Simulation summary

Task: estimate the PBEsol on r²SCAN geometries result for Zn-for-Ir substitution in amorphous Ir45Ta55 (averaged over the different sites) (remark: not checked against measurements; a learned potential made the glass; only 2 sites gave a value; sites were chosen for an easy hop of the host's atom).
Answer: binding energy to a neighboring Ir vacancy (positive = attractive) -0.15 eV and migration barrier into a neighboring Ir vacancy 0.88 eV

Task: estimate the RPBE on r²SCAN geometries result for Nb-for-Ir substitution in amorphous Ir45Ta55 (averaged over the different sites) (remark: not checked against measurements; a learned potential made the glass; some hops differ from the host atom's; only 1 site gave a value; sites were chosen for an easy hop of the host's atom).
Answer: binding energy to a neighboring Ir vacancy (positive = attractive) -0.14 eV